Q: What does r²SCAN give for inverse perovskite Ba3PbO (with the lattice vectors of Ba3SnO)?
A: The mean distance to the nearest neighbour is 2.959 Å and the mean distance from the Pb site to its 12 nearest neighbours is 3.864 Å.

Q: What does SOGGA11 give for RbLiGeF6 (space group P312)?
A: The mean electron mass is 0.70 electron masses.

Task: estimate the r²SCAN result for SrAg2SiS3Se (space group P1) (with the lattice vectors of BaAg2SiS3Se) (remark: without LO-TO splitting).
Answer: top optical phonon 500 cm⁻¹

Q: What does HSE give for K2Ca2I5Br (space group Amm2)?
A: The mean distance from I to its 2 nearest neighbours is 3.157 Å.